Simulation summary

the reaction Mo(CH3C(CH2)(CH3)N)((CH3)3CN)* → Mo((CH3)3CN)* + CH3C(CH2)(CH3)N* on Mo(321) by optB88-vdW//rev-vdW-DF2 (remark: this method puts whole depositions too far uphill) => reaction energy E_rxn, non-interacting separate adsorbates 0.30 eV
adsorbate-free Ru(0001), reaction OMe* → H2C=O* + H* (ligand's decomposition on a metal; following MeOH → OMe* + H), in-plane supercell area 1.01 nm² by RPBE//r2SCAN+rVV10 (remark: not checked against measurements) => energy change of the reaction 0.15 eV